Simulation summary

| crystal | space group | theory | energy of Eu²⁺'s lowest 4f-5d absorption [eV] | energy of Eu²⁺'s 5d-4f emission [eV] |
|---|---|---|---|---|
| K3B6O10Br | R3m | r²SCAN+U ΔSCF, scaled to measurement | 3.11 | 2.73 |
| SrHI | P4/nmm | r²SCAN+U ΔSCF, scaled to measurement | 2.64 | 2.22 |
| CsBaBr3 | R3c | r²SCAN+U ΔSCF, scaled to measurement | 3.01 | 2.72 |
| KAlF4 | P4/mbm | r²SCAN+U ΔSCF, scaled to measurement | 3.32 | 2.98 |